Within GGA-PBEsol, Mg2Zn3Se3TeS [Cm] is found to have a bulk modulus K of 55 GPa. Within GGA-PBEsol, anti-Ruddlesden-Popper Sr4Sb2O is found to have a bulk modulus K of 45 GPa.